Formula  System  Method  Remark  ν_anh (Morse estimate) [1/cm]
β-Si3N4(0001) with 6.0 NH2/nm² and 6.0 NH/nm²  band of the symmetric N-H stretch of weakly hydrogen-bonded NH2 bonded to Si (3 modes per cell) at the reacting site before the step N-H* + RuCp2 → N-Ru(C5H5)* + CpH, slab model with a cell area of 1.5 nm²  r2SCAN+rVV10  such values missed their lab check in r2SCAN+rVV10; rough for a hydrogen-bonded group  3339
low-cristobalite SiO2(101) (single-silanol coverage: 4.9 nm⁻²)  band of the O-H stretch of weakly hydrogen-bonded OH bonded to Si (the higher in wavenumber of 2 such; 2 modes per cell) at the reacting site before the step O-SiMe3* + MoO2Cl2 → O-MoO2Cl* + SiMe3Cl (earlier: SiMe3(NMe2) binds at O-H and loses NMe2 as HNMe2), slab model with a cell area of 1.6 nm²  r2SCAN+rVV10  such values missed their lab check in r2SCAN+rVV10; rough for a hydrogen-bonded group  3556
hydroxylated monoclinic HfO2(001) (bridging OH density 7.6 nm⁻²)  band of the O-H stretch of weakly hydrogen-bonded OH bonded to two Hf (the lower in wavenumber of 2 such; one mode per cell) at the reacting site after the step O-H* + (O)2HfCl2* → (O)3HfCl* + HCl (earlier: HfCl4 binds at O-H and loses Cl as HCl, then the grafted group loses Cl as HCl to another O-H; one surface proton had also moved), slab model with a cell area of 1.1 nm²  r2SCAN+rVV10  such values missed their lab check in r2SCAN+rVV10; the product may have lower forms; rough for a hydrogen-bonded group  3452